Simulation summary

amorphous Sc0.8B0.2O1.5 on 4H-SiC by dielectric-dependent PBE0 (remark: a learned potential made the glass) -> computed insulator gap 6.431 eV
amorphous Y₀.₆Ga₀.₄O₀.₉₁N₀.₃₉/4H-SiC interface by dielectric-dependent PBE0 (remark: a learned potential made the glass) -> computed insulator gap 3.809 eV
amorphous SrO/ML MoSe₂ interface by dielectric-dependent PBE0 (remark: a learned potential made the glass; this method failed its lab check) -> computed insulator gap 4.125 eV
amorphous Ta₀.₆Al₀.₄O₂.₁/GaN interface by dielectric-dependent PBE0 (remark: a learned potential made the glass) -> computed insulator gap 6.368 eV
amorphous Tm0.9Zn0.1O1.45 on Ge by dielectric-dependent PBE0 (remark: a learned potential made the glass; this method failed its lab check; 4f levels left out) -> computed insulator gap 5.379 eV
amorphous Ga₀.₈Si₀.₂O₁.₁₆N₀.₂₉/GaN interface by dielectric-dependent PBE0 (remark: a learned potential made the glass) -> computed insulator gap 4.351 eV
amorphous Nb₂Ti₂O₉/GaN interface by dielectric-dependent PBE0 (remark: a learned potential made the glass) -> computed insulator gap 5.160 eV
amorphous Be0.8Hf0.2O1.2 on InGaAs2 by dielectric-dependent PBE0 (remark: a learned potential made the glass; this method failed its lab check) -> computed insulator gap 7.414 eV
amorphous TaO₂.₁₄N₀.₂₄/ML WSe₂ interface by dielectric-dependent PBE0 (remark: a learned potential made the glass; this method failed its lab check) -> computed insulator gap 4.783 eV
amorphous Ta₂Zr₂O₉/4H-SiC interface by dielectric-dependent PBE0 (remark: a learned potential made the glass) -> computed insulator gap 5.555 eV
amorphous Ti₀.₈Si₀.₂O₁.₇₁N₀.₁₉/GaN interface by dielectric-dependent PBE0 (remark: a learned potential made the glass) -> computed insulator gap 4.663 eV
amorphous Tb₀.₉Sc₀.₁O₁.₅/4H-SiC interface by dielectric-dependent PBE0 (remark: a learned potential made the glass; 4f levels left out) -> computed insulator gap 5.407 eV
amorphous Mg2Sc2O5 on monolayer WS2 by dielectric-dependent PBE0 (remark: a learned potential made the glass; this method failed its lab check) -> computed insulator gap 5.772 eV
amorphous Dy₀.₆In₀.₄O₁.₅/4H-SiC interface by dielectric-dependent PBE0 (remark: a learned potential made the glass; 4f levels left out) -> computed insulator gap 4.069 eV
amorphous Tm0.8Ta0.2O1.7 on 4H-SiC by dielectric-dependent PBE0 (remark: a learned potential made the glass; 4f levels left out) -> computed insulator gap 5.850 eV
amorphous Nd₂Ti₂O₇/ML WSe₂ interface by dielectric-dependent PBE0 (remark: a learned potential made the glass; this method failed its lab check; 4f levels left out) -> computed insulator gap 5.199 eV
amorphous La₂Sr₂O₅/ML MoS₂ interface by dielectric-dependent PBE0 (remark: a learned potential made the glass; this method failed its lab check) -> computed insulator gap 4.543 eV
amorphous CaO/GaSb interface by dielectric-dependent PBE0 (remark: a learned potential made the glass; this method failed its lab check) -> computed insulator gap 4.768 eV
amorphous Al1O0.33N0.78 on GaN by dielectric-dependent PBE0 (remark: a learned potential made the glass) -> computed insulator gap 4.363 eV
amorphous Ga₀.₉Zr₀.₁O₁.₅₅/GaSb interface by dielectric-dependent PBE0 (remark: a learned potential made the glass; this method failed its lab check) -> computed insulator gap 4.924 eV
amorphous Ca₀.₉La₀.₁O₁.₀₅/GaN interface by dielectric-dependent PBE0 (remark: a learned potential made the glass) -> computed insulator gap 4.710 eV
amorphous Ti0.6Si0.4O2 on SiGe by dielectric-dependent PBE0 (remark: a learned potential made the glass; this method failed its lab check) -> computed insulator gap 6.119 eV
amorphous Si₀.₇Ga₀.₃O₁.₁₃N₀.₄₈/GaN interface by dielectric-dependent PBE0 (remark: a learned potential made the glass) -> computed insulator gap 5.991 eV
amorphous SiₓTi₁₋ₓO₂ (x = 0.6)/4H-SiC interface by dielectric-dependent PBE0 (remark: a learned potential made the glass) -> computed insulator gap 7.065 eV
amorphous Pr2Zr2O7 on 4H-SiC by dielectric-dependent PBE0 (remark: a learned potential made the glass; 4f levels left out) -> computed insulator gap 5.554 eV
amorphous Ga₂Zn₂O₅/4H-SiC interface by dielectric-dependent PBE0 (remark: a learned potential made the glass) -> computed insulator gap 3.858 eV
amorphous Si₀.₆Nb₀.₄O₁.₆N₀.₄/GaN interface by dielectric-dependent PBE0 (remark: a learned potential made the glass) -> computed insulator gap 5.195 eV
amorphous Tm₀.₉Ba₀.₁O₁.₄₅/4H-SiC interface by dielectric-dependent PBE0 (remark: a learned potential made the glass; 4f levels left out) -> computed insulator gap 5.573 eV
amorphous Zr₀.₇Mg₀.₃O₁.₇/ML WS₂ interface by dielectric-dependent PBE0 (remark: a learned potential made the glass; this method failed its lab check) -> computed insulator gap 5.718 eV
amorphous Hf₂Y₂O₇/GaN interface by dielectric-dependent PBE0 (remark: a learned potential made the glass) -> computed insulator gap 6.184 eV
amorphous La₀.₇B₀.₃O₁.₂₉N₀.₁₄/GaN interface by dielectric-dependent PBE0 (remark: a learned potential made the glass) -> computed insulator gap 4.902 eV
amorphous Zr0.8Hf0.2O2 on monolayer MoTe2 by dielectric-dependent PBE0 (remark: a learned potential made the glass; this method failed its lab check) -> computed insulator gap 5.524 eV